DFT results

crystal; case; functional; remark; Hill bulk modulus [GPa]; Hill shear modulus [GPa]
Al/F co-substituted polar orthorhombic HfO2, Al at 12.5% of the cation sublattice and F at 6.25% of the anion sublattice; stress-free, one quasi-random Hf28Al4O60F4 cell; DFT-LDA; "not checked against measurements; a more distorted form of the stress-free polar phase is lower; uncertain, as one strain is very soft"; 201; 100